r2SCAN meta-GGA run on diamond cubic elemental silicon [Fd3̄m] finished: band edge's slope at 300 K (conduction edge at a fixed lattice) = -0.08 meV/K, band edge's zero point shift (conduction edge at a fixed lattice) = -25 meV, band edge's shift at 300 K (conduction edge at a fixed lattice) = -39 meV
r2SCAN meta-GGA run on Al₄Sb₃As [P4̄3m] finished: band edge's slope at 300 K (valence edge at a fixed lattice) = 0.19 meV/K, band edge's zero point shift (valence edge at a fixed lattice) = 29 meV, band edge's shift at 300 K (valence edge at a fixed lattice) = 68 meV
r2SCAN meta-GGA run on MgGaAlTe3Se [P1] finished: band edge's slope at 300 K (conduction edge at a fixed lattice) = -0.24 meV/K, band edge's zero point shift (conduction edge at a fixed lattice) = -38 meV, band edge's shift at 300 K (conduction edge at a fixed lattice) = -89 meV
r2SCAN meta-GGA run on chalcopyrite-type zinc silicon diphosphide finished: band edge's slope at 300 K (valence edge at a fixed lattice) = 0.11 meV/K, band edge's zero point shift (valence edge at a fixed lattice) = 30 meV, band edge's shift at 300 K (valence edge at a fixed lattice) = 48 meV
r2SCAN meta-GGA run on GaAlN₂ [Pmc2₁] finished: band edge's slope at 300 K (conduction edge at a fixed lattice) = -0.18 meV/K, band edge's zero point shift (conduction edge at a fixed lattice) = -124 meV, band edge's shift at 300 K (conduction edge at a fixed lattice) = -152 meV
r2SCAN meta-GGA run on Mg₂Mo₃O₈ [P6₃mc] finished: band edge's slope at 300 K (valence edge at a fixed lattice) = 0.51 meV/K, band edge's zero point shift (valence edge at a fixed lattice) = 538 meV, band edge's shift at 300 K (valence edge at a fixed lattice) = 611 meV
r2SCAN meta-GGA run on strontium yttrium niobate [P2₁/c] finished: band edge's slope at 300 K (conduction edge at a fixed lattice) = -0.11 meV/K, band edge's zero point shift (conduction edge at a fixed lattice) = -202 meV, band edge's shift at 300 K (conduction edge at a fixed lattice) = -212 meV
r2SCAN meta-GGA run on La₆MoO₁₂ [R3̄] finished: band edge's slope at 300 K (valence edge at a fixed lattice) = 0.60 meV/K, band edge's zero point shift (valence edge at a fixed lattice) = 351 meV, band edge's shift at 300 K (valence edge at a fixed lattice) = 462 meV
r2SCAN meta-GGA run on Cd₄Te₃S [Pmm2] finished: band edge's slope at 300 K (conduction edge at a fixed lattice) = -0.15 meV/K, band edge's zero point shift (conduction edge at a fixed lattice) = -19 meV, band edge's shift at 300 K (conduction edge at a fixed lattice) = -55 meV
r2SCAN meta-GGA run on Ag₂BeGeS₄ [I4̄] finished: band edge's slope at 300 K (conduction edge at a fixed lattice) = -0.28 meV/K, band edge's zero point shift (conduction edge at a fixed lattice) = -65 meV, band edge's shift at 300 K (conduction edge at a fixed lattice) = -118 meV
r2SCAN meta-GGA run on Heusler Fe₂TiSi finished: band edge's slope at 300 K (conduction edge at a fixed lattice) = -0.11 meV/K, band edge's zero point shift (conduction edge at a fixed lattice) = -39 meV, band edge's shift at 300 K (conduction edge at a fixed lattice) = -57 meV
r2SCAN meta-GGA run on Mg₂CdS₃ [Fdd2] finished: band edge's slope at 300 K (valence edge at a fixed lattice) = 0.44 meV/K, band edge's zero point shift (valence edge at a fixed lattice) = 113 meV, band edge's shift at 300 K (valence edge at a fixed lattice) = 206 meV